Calculated properties

At the scalar-relativistic LDA level, a neutral N atom interacting with a neutral Sc atom in vacuum (lowest-energy state found, classical scattering from the repulsive branch, as a function of c.m. collision energy) (remark: not checked against measurements) shows a cross section for momentum transfer at an energy of 100 eV of 1.93 Å².